Ag2Al2TeS3 [C2] was studied in r²SCAN (remark: signs depend on the cell's orientation), where its piezoelectric coefficient d<sub>34</sub> equals -7.7 pC/N and its piezoelectric coefficient d<sub>36</sub> equals -6.6 pC/N.

Within r²SCAN, tetragonal Nb<sub>2</sub>Co<sub>2</sub>GaSb [I-42d, #122] (remark: signs depend on the cell's orientation) is found to have a piezoelectric coefficient d<sub>14</sub> of 11.6 pC/N and a piezoelectric coefficient d<sub>36</sub> of 11.7 pC/N.

SrCa3Sn4O12 [Pm] was studied in r²SCAN (remark: signs depend on the cell's orientation), where its piezoelectric coefficient d<sub>11</sub> equals -0.7 pC/N, its piezoelectric coefficient d<sub>12</sub> equals 0.5 pC/N, its piezoelectric coefficient d<sub>13</sub> equals 0.0 pC/N, its piezoelectric coefficient d<sub>15</sub> equals -1.1 pC/N, its piezoelectric coefficient d<sub>24</sub> equals -0.9 pC/N and its piezoelectric coefficient d<sub>26</sub> equals -2.0 pC/N.

rhombohedral Zn<sub>3</sub>InGaO<sub>6</sub> [R3m, #160] was studied in r²SCAN (remark: signs depend on the cell's orientation), where its piezoelectric coefficient d<sub>15</sub> equals -2.3 pC/N, its piezoelectric coefficient d<sub>22</sub> equals 1.0 pC/N, its piezoelectric coefficient d<sub>31</sub> equals -0.8 pC/N and its piezoelectric coefficient d<sub>33</sub> equals 2.1 pC/N.

Cu2MgSSiTe3 [No. 8] was studied in r2SCAN+rVV10 and r2SCAN (remark: signs depend on the cell's orientation), where its piezoelectric coefficient d<sub>11</sub> equals -0.8 pC/N, its piezoelectric coefficient d<sub>12</sub> equals 0.0 pC/N, its piezoelectric coefficient d<sub>13</sub> equals 0.5 pC/N, its piezoelectric coefficient d<sub>15</sub> equals -0.7 pC/N, its piezoelectric coefficient d<sub>24</sub> equals 4.2 pC/N and its piezoelectric coefficient d<sub>26</sub> equals 4.1 pC/N.

Within r²SCAN, tetragonal Zn<sub>2</sub>SeS [P-4m2, #115] (remark: signs depend on the cell's orientation) is found to have a piezoelectric coefficient d<sub>15</sub> of 1.3 pC/N and a piezoelectric coefficient d<sub>31</sub> of 0.6 pC/N.

monoclinic SnGe<sub>3</sub>S<sub>4</sub> [Pm, #6] was studied in r2SCAN+rVV10 and r2SCAN (remark: signs depend on the cell's orientation), where its piezoelectric coefficient d<sub>31</sub> equals 1.8 pC/N, its piezoelectric coefficient d<sub>32</sub> equals -0.2 pC/N, its piezoelectric coefficient d<sub>33</sub> equals 9.1 pC/N and its piezoelectric coefficient d<sub>35</sub> equals -1.3 pC/N.

Within r²SCAN, tetragonal CuGaSiSe<sub>4</sub> [I-4, #82] (remark: signs depend on the cell's orientation) is found to have a piezoelectric coefficient d<sub>14</sub> of 0.5 pC/N, a piezoelectric coefficient d<sub>15</sub> of 0.5 pC/N, a piezoelectric coefficient d<sub>31</sub> of 1.4 pC/N and a piezoelectric coefficient d<sub>36</sub> of 3.4 pC/N.

Within r2SCAN+U and HSE06, Mn2Mo3O8 [P63mc] (remark: signs depend on the cell's orientation) is found to have a piezoelectric coefficient d<sub>15</sub> of 5.3 pC/N, a piezoelectric coefficient d<sub>31</sub> of 0.5 pC/N and a piezoelectric coefficient d<sub>33</sub> of 0.4 pC/N.

triclinic BaAg<sub>2</sub>SiSe<sub>3</sub>S [P1, #1] was studied in r2SCAN+rVV10 and r2SCAN (remark: signs depend on the cell's orientation), where its piezoelectric coefficient d<sub>21</sub> equals -3.2 pC/N, its piezoelectric coefficient d<sub>22</sub> equals 5.0 pC/N, its piezoelectric coefficient d<sub>23</sub> equals -0.6 pC/N, its piezoelectric coefficient d<sub>24</sub> equals -2.8 pC/N, its piezoelectric coefficient d<sub>25</sub> equals 0.1 pC/N and its piezoelectric coefficient d<sub>26</sub> equals 2.5 pC/N.

Within r²SCAN, trigonal BaPtTeO<sub>6</sub> [P312, #149] (remark: signs depend on the cell's orientation) is found to have a piezoelectric coefficient d<sub>14</sub> of -4.8 pC/N and a piezoelectric coefficient d<sub>22</sub> of -3.7 pC/N.

Within r2SCAN+rVV10 and r2SCAN, ZnGa2Te2S2 [P1] (remark: signs depend on the cell's orientation) is found to have a piezoelectric coefficient d<sub>31</sub> of 0.0 pC/N, a piezoelectric coefficient d<sub>32</sub> of -0.2 pC/N, a piezoelectric coefficient d<sub>33</sub> of 0.2 pC/N, a piezoelectric coefficient d<sub>34</sub> of 1.0 pC/N, a piezoelectric coefficient d<sub>35</sub> of 1.9 pC/N and a piezoelectric coefficient d<sub>36</sub> of -2.8 pC/N.

triclinic Cu<sub>4</sub>Ga<sub>3</sub>AlSe<sub>8</sub> [P1, #1] was studied in r²SCAN (remark: signs depend on the cell's orientation), where its piezoelectric coefficient d<sub>11</sub> equals 0.0 pC/N, its piezoelectric coefficient d<sub>12</sub> equals 0.0 pC/N, its piezoelectric coefficient d<sub>13</sub> equals 0.0 pC/N, its piezoelectric coefficient d<sub>14</sub> equals 0.1 pC/N, its piezoelectric coefficient d<sub>15</sub> equals 0.2 pC/N and its piezoelectric coefficient d<sub>16</sub> equals -0.3 pC/N.

orthorhombic SrLaAl<sub>3</sub>O<sub>7</sub> [Cmm2, #35] was studied in r²SCAN (remark: signs depend on the cell's orientation), where its piezoelectric coefficient d<sub>15</sub> equals 7.6 pC/N, its piezoelectric coefficient d<sub>24</sub> equals -9.9 pC/N, its piezoelectric coefficient d<sub>31</sub> equals 0.4 pC/N, its piezoelectric coefficient d<sub>32</sub> equals -0.2 pC/N and its piezoelectric coefficient d<sub>33</sub> equals 0.7 pC/N.

orthorhombic Cs<sub>2</sub>Se<sub>3</sub> [Cmc2<sub>1</sub>, #36] was studied in r2SCAN+rVV10 and r2SCAN (remark: signs depend on the cell's orientation), where its piezoelectric coefficient d<sub>15</sub> equals 4.9 pC/N, its piezoelectric coefficient d<sub>24</sub> equals -4.8 pC/N, its piezoelectric coefficient d<sub>31</sub> equals 12.0 pC/N, its piezoelectric coefficient d<sub>32</sub> equals -6.1 pC/N and its piezoelectric coefficient d<sub>33</sub> equals 1.0 pC/N.

Within r²SCAN, CdSiN2 [Pna21] (remark: signs depend on the cell's orientation) is found to have a piezoelectric coefficient d<sub>15</sub> of -5.5 pC/N, a piezoelectric coefficient d<sub>24</sub> of -3.9 pC/N, a piezoelectric coefficient d<sub>31</sub> of -1.3 pC/N, a piezoelectric coefficient d<sub>32</sub> of -2.6 pC/N and a piezoelectric coefficient d<sub>33</sub> of 3.6 pC/N.

Within r2SCAN+U and HSE06, rhombohedral CrTa<sub>3</sub>(PO<sub>4</sub>)<sub>6</sub> [R3, #146] (remark: signs depend on the cell's orientation) is found to have a piezoelectric coefficient d<sub>11</sub> of 0.2 pC/N, a piezoelectric coefficient d<sub>14</sub> of 0.9 pC/N, a piezoelectric coefficient d<sub>15</sub> of 1.4 pC/N, a piezoelectric coefficient d<sub>22</sub> of 0.5 pC/N, a piezoelectric coefficient d<sub>31</sub> of 0.6 pC/N and a piezoelectric coefficient d<sub>33</sub> of -1.2 pC/N.

Within r2SCAN+rVV10 and r2SCAN, monoclinic BaB<sub>2</sub>Se<sub>4</sub> [Cc, #9] (remark: signs depend on the cell's orientation) is found to have a piezoelectric coefficient d<sub>11</sub> of 3.2 pC/N, a piezoelectric coefficient d<sub>12</sub> of -9.9 pC/N, a piezoelectric coefficient d<sub>13</sub> of 7.7 pC/N, a piezoelectric coefficient d<sub>15</sub> of 17.2 pC/N, a piezoelectric coefficient d<sub>24</sub> of -5.6 pC/N and a piezoelectric coefficient d<sub>26</sub> of -16.8 pC/N.

cubic Ga<sub>4</sub>AsP<sub>3</sub> [P-43m, #215] was studied in r²SCAN (remark: signs depend on the cell's orientation), where its piezoelectric coefficient d<sub>14</sub> equals 2.4 pC/N.

Within r²SCAN, cadmium thiogallate (CdGa<sub>2</sub>S<sub>4</sub>) (remark: signs depend on the cell's orientation) is found to have a piezoelectric coefficient d<sub>14</sub> of 5.9 pC/N, a piezoelectric coefficient d<sub>15</sub> of -2.4 pC/N, a piezoelectric coefficient d<sub>31</sub> of -2.0 pC/N and a piezoelectric coefficient d<sub>36</sub> of 8.4 pC/N.

Within r2SCAN+U and HSE06, monoclinic CaLaMnNbO<sub>6</sub> [Pc, #7] (remark: signs depend on the cell's orientation) is found to have a piezoelectric coefficient d<sub>11</sub> of 2.4 pC/N, a piezoelectric coefficient d<sub>12</sub> of -3.2 pC/N, a piezoelectric coefficient d<sub>13</sub> of 0.2 pC/N, a piezoelectric coefficient d<sub>15</sub> of 0.1 pC/N, a piezoelectric coefficient d<sub>24</sub> of -1.7 pC/N and a piezoelectric coefficient d<sub>26</sub> of -1.0 pC/N.

rhombohedral Y(HCO<sub>2</sub>)<sub>3</sub> [R3m, #160] was studied in r²SCAN (remark: signs depend on the cell's orientation), where its piezoelectric coefficient d<sub>15</sub> equals -5.6 pC/N, its piezoelectric coefficient d<sub>22</sub> equals 3.5 pC/N, its piezoelectric coefficient d<sub>31</sub> equals 0.5 pC/N and its piezoelectric coefficient d<sub>33</sub> equals -2.9 pC/N.

monoclinic Ag<sub>2</sub>CdSnSeS<sub>3</sub> [Cm, #8] was studied in r2SCAN+rVV10 and r2SCAN (remark: signs depend on the cell's orientation), where its piezoelectric coefficient d<sub>31</sub> equals 6.6 pC/N, its piezoelectric coefficient d<sub>32</sub> equals -7.1 pC/N, its piezoelectric coefficient d<sub>33</sub> equals -0.3 pC/N and its piezoelectric coefficient d<sub>35</sub> equals 1.5 pC/N.

Within r²SCAN, orthorhombic YBO<sub>2</sub>Se [Cmc2<sub>1</sub>, #36] (remark: signs depend on the cell's orientation) is found to have a piezoelectric coefficient d<sub>15</sub> of -0.1 pC/N, a piezoelectric coefficient d<sub>24</sub> of 0.4 pC/N, a piezoelectric coefficient d<sub>31</sub> of 0.5 pC/N, a piezoelectric coefficient d<sub>32</sub> of -0.4 pC/N and a piezoelectric coefficient d<sub>33</sub> of -0.8 pC/N.